{"compound": "interstitial B at the coincidence interface of tetragonal WSi2(110) with Ti-terminated TiN(111)", "system": "one solute atom per 0.71 nm², matched at 4:9 surface cells, rotated by 0.2°, TiN strained by 1.2% and 0.4%", "method": "RPBE", "remark": "not checked against measurements; an idealized interface, with no sites tried inside the TiN", "segregation energy from an interstitial site in bulk WSi2 (negative if bound) (most stable site) [eV]": -2.39}
{"compound": "N (interstitial) at the CSL interface between WSi2(110) (tetragonal) and TaN(0001) (WC prototype, Ta-terminated)", "system": "one impurity atom per 0.71 nm², near-coincidence match of 4:9 surface cells, in-plane rotation 0.2°, misfit accommodated by straining TaN 3.1% and 2.3%", "method": "RPBE", "remark": "not checked against measurements; an idealized interface, with no sites tried inside the TaN", "segregation energy from an interstitial site in bulk WSi2 (negative if bound) (most stable site) [eV]": -4.02}
{"compound": "interstitial oxygen at the (103)/[010] symmetric tilt boundary in WSi2 (C11b structure)", "system": "one segregated atom for every 1.00 nm² of boundary", "method": "DFT-PBEsol", "remark": "not checked against measurements", "segregation energy from an interstitial site in bulk WSi2 (negative if bound) (most stable site) [eV]": -1.35}